First-principles data

| compound | symmetry | case | theory | remark | result |
|---|---|---|---|---|---|
| abstraction reaction HfF4 + H → HfF3 + HF in the gas phase | - | - | PW6B95-D3(BJ)//ωB97X-D3(BJ) | the same calculation in ωB97M-V missed its lab check on transition metals' reaction enthalpies; strong spin-orbit coupling is left out | enthalpy of reaction at 298 K 94.7 kJ mol⁻¹ |
| silylation channel of the gas-phase GeH4 + Si2H6 reaction leading to GeH3SiH3 + SiH4 | - | - | PW6B95-D3(BJ)//ωB97X-D3(BJ) | not checked against measurements | enthalpy of reaction at 298 K -13.5 kJ mol⁻¹ |
| gaseous HfCl(NH2)3 | - | name: triamidochlorohafnium | ωB97M-V//ωB97X-D3(BJ) | not checked against measurements; the ion is at best metastable | anion VDE 0.99 eV |
| gaseous InMe2(OMe)⁺ | - | doublet, cation of: methoxodimethylindium | ωB97X-D3(BJ) | - | ZPE 3.002 eV |
| tetragonal (P42/nmc) HfO2 with La on 12.5% of the cation sites and Ta on 12.5% of the cation sites | - | stress-free, one quasi-random Hf24La4Ta4O64 cell | LDA | not checked against measurements; the tetragonal cell is distorted, and is tetragonal only on average | mean electronic dielectric constant 5.27 |
| Mo | #229 | unsupported 1.82-nm-thick nanosheet with (111) faces, made, 20 atomic layers thick, [10-1] transport direction, T = 300 K | r2SCAN | not checked against measurements | width-normalised Sharvin conductance GSh/W 9.17 G₀/nm; ballistic conductance per unit cross-sectional area 0.390 ×10¹⁵ S/m²; bulk-normalized ballistic conductance per area 0.339; bulk-normalized conductivity (CRTA, same τ as bulk) 0.139 |
| gas-phase reaction Ir(EtCp)(CO)2 + NH3 → Ir(NH2)(CO)2 + EtCpH | - | - | r²SCAN-D4//PBE0-D3(BJ) | not checked against measurements; the saddle lies below the separated products; the barrier from the reactants' complex may be much higher | enthalpy of activation, ΔH‡, at T = 298 K for a single step, with separated reactants as the zero of enthalpy 89.9 kJ mol⁻¹ |
| hydroxylated monoclinic HfO2(001), with 7.6 bridging OH per nm², after adsorbing 1.9 HCl per nm² | - | 1.05 nm² cell | r²SCAN+rVV10 | - | nbb,broken per simulation cell 0.0 |
| [Ni(NH3)(OH)(H2O)4]⁺ dissolved in water | - | octahedral, S = 1 | ωB97M-V/SMD//B3LYP-D4 with no outer waters | - | HOMO eigenvalue -9.387 eV; lowest unoccupied MO energy (orbital may be spatially diffuse) 0.518 eV; solvation energy from a continuum solvent model -352.4 kJ mol⁻¹; dipole moment about the center of mass 8.88 D |
| SiClF2 on the Ru/Si-terminated CsCl-type RuSi(110) surface | - | - | RPBE//rev-vdW-DF2 | the same calculation in rev-vdW-DF2 missed its lab check | formation energy relative to HF(g), SiH4(g), HCl(g) and H2(g) -3.58 eV |
| Ti substituting for Mo at the (112)[1-10] symmetric tilt grain boundary in C11b MoSi2 | - | one solute atom per 0.82 nm² | r2SCAN | not checked against measurements | segregation energy at the most stable site, relative to a substitutional site in bulk MoSi2 (negative = favorable segregation) -0.97 eV |
| the aqueous cleavage of the Si-O bond of Si(OH)2-O in the ring Si(OH)2O(SiH2O)2 (a cluster model of strained SiO2) by water (helped by H3PO4) | - | 3 further explicit waters, etchant at 1 mol/L, associative path | B3LYP-D4/C-PCM | this method missed its lab check | free energy rise between the two structures that determine the ωB97M-V barrier (25 °C) 74.3 kJ mol⁻¹ |
| In2O3 (bixbyite), (111) surface, no adsorbates | - | reaction In* + SiF4(g) → [1 Si in In's place, with 1 F adsorbed]* + InF3(g) at a top In atom (originally bonded to 5 O), in-plane supercell area: 1.78 nm2 | rev-vdW-DF2//r²SCAN+rVV10 | not checked against measurements | reaction energy ΔE of the surface conversion 2.45 eV |
| gaseous Pb(OtBu)2 | - | - | ωB97M-V//PBE0-D3(BJ) | - | ground-state 2S+1 1 |
| BeSe | #216 | shear displacement of 1/6[11-2] across the (111) slip plane, glide-set slip | r2SCAN | - | magnitude of the slip vector 2.108 Å |
| Ce in place of Hf at the 180° domain wall on (100) in polar orthorhombic (Pca21) Hf0.5Zr0.5O2 | - | with the tetragonal pattern reversed and the polar layers in register, cations ordered in planes that alternate along c, charge 0, defect at (0, 0, 0) of the non-polar parent's cell, one defect per 51 Å² of wall | r²SCAN+rVV10 | not checked against measurements | abs(ΔE) between the two domains 0.000 eV |